HISS run on NiMg2O3 (space group P-3m1) finished: magnetic moment per atom = 0.33 μB/atom
PBEsol run on TlCo2Se2 (space group I4/mmm), (101) surface plane, 7.3 Å thick finished: magnetic moment per atom = 0.00 μB/atom
HSE06 run on Ir2YO6, (11-20) film, thickness: approx. 10 Å, indexing: ordered cell (remark: not the ground state) finished: magnetic moment per atom = 0.11 μB/atom
r2SCAN+D3(BJ) run on VMoWSe6 (space group Cm), sheet, 2-layer-thick film finished: magnetic moment per atom = 0.11 μB/atom
r2SCAN run on Al3Cu2Co (space group P3m1), (11-20) surface plane, 5.4 Å thick finished: magnetic moment per atom = 0.24 μB/atom
LDA run on AlCo2Ru (space group Fm-3m), (110) surface plane, 8.2 Å thick finished: magnetic moment per atom = 0.83 μB/atom
HSE06 run on MnMoTa2 (space group P4/mmm), (110) surface plane, 6.6 Å thick finished: magnetic moment per atom = 0.62 μB/atom
rMS-RPBEl run on Hf2CoN2 (space group I4/mmm), (001) surface, 5.8 Å film finished: magnetic moment per atom = 0.17 μB/atom
r2SCAN+rVV10 run on V2FePt6 (space group P-62m) (remark: not the ground state) finished: magnetic moment per atom = 0.31 μB/atom
PBEsol run on tetrataenite (NiFe), (110) surface plane, 8.7 Å thick finished: magnetic moment per atom = 1.68 μB/atom
mBEEF run on potassium hexabromoosmate (K2OsBr6) (space group C2/m), (110) surface plane, 17.6 Å thick finished: magnetic moment per atom = 0.22 μB/atom
OFR2 run on Co6NiTi (space group Fm-3m) (remark: doubtful) finished: magnetic moment per atom = 1.06 μB/atom
r2SCAN run on VAu3 (space group P63/mmc), (10-10) surface, 9.9 Å film (remark: not the ground state) finished: magnetic moment per atom = 0.74 μB/atom
PBEsol run on AgCoRu2 (space group P3m1), (11-20) surface plane, 6.7 Å thick finished: magnetic moment per atom = 0.42 μB/atom
r2SCAN run on CoCuCsS2 (space group I-4m2), (100) surface plane, 7.7 Å thick (remark: doubtful) finished: magnetic moment per atom = 0.45 μB/atom
PBEsol run on VRb2F2Br4 (space group I4/mmm) finished: magnetic moment per atom = 0.11 μB/atom
PBEsol run on nickel (Ni) (space group R-3m), (0001) surface plane, 12.0 Å thick finished: magnetic moment per atom = 0.66 μB/atom
HSE06 run on A15 Fe (space group Pm-3n), (001) surface, 11.6 Å film finished: magnetic moment per atom = 2.96 μB/atom
PBEsol run on Fe3PtNi3 (space group I4mm), (100) surface, 6.4 Å film finished: magnetic moment per atom = 1.52 μB/atom
LDA+U run on PrLi3Sb2 (space group P-3m1) finished: magnetic moment per atom = 0.33 μB/atom
PBEsol run on TiCr2Ag2Se6 (space group P-31m) finished: magnetic moment per atom = 0.54 μB/atom
WC run on Cu5Ni (space group P-3m1), (11-20) surface plane, 5.0 Å thick finished: magnetic moment per atom = 0.07 μB/atom
PBEsol run on Ni4Co3Fe2Mn (space group Pmm2) (remark: doubtful) finished: magnetic moment per atom = 0.96 μB/atom
PBEsol run on TaCo4Al3 (space group I4/mmm), (100) surface, 8.2 Å film finished: magnetic moment per atom = 0.00 μB/atom